First-principles data

## free-standing (011) slab of polar orthorhombic (Pca21) Hf$_{0.5}$Zr$_{0.5}$O$_2$ with 8 cation layers, polar axis c, Hf and Zr in alternate planes, at -3% biaxial strain, bare, faces named by its polarization as cut
r2SCAN+rVV10 results
remark: not checked against measurements; the film left that phase as it relaxed, and what it became depends on the search
effective coordination number in cation layer 7 (counted from the polarization's positive face): 6.7
effective coordination number in cation layer 8 (counted from the polarization's positive face): 5.8